DFT results

compound & space group & case & theory & remark & isotropic ⁷⁵As hyperfine coupling a [MHz] & axial ⁷⁵As hyperfine coupling b (A∥ = a + 2b) [MHz] \\
\hline
zinc-blende GaAs & F-43m & B on Ga's site next to a vacancy of Ga, charge -1, spin 1, about Cs symmetry, nucleus: As with 4 Ga at 2.45 to 2.48 Å, 4.07 Å from the atom with the most spin, mean of 2 alike & hybrid DFT (HSE06) & the isotropic part lacks core polarization; in a test radical the isotropic part was over 25% off the all-electron value & 7.48 & 8.13 \\